First-principles data

DFT-LDA predicts that tetragonal SnS₂ (tin(IV) sulfide) [I4/m] (ε_[001] = +0.75%, uniaxial) has a V/N of 26.5 A^3/atom.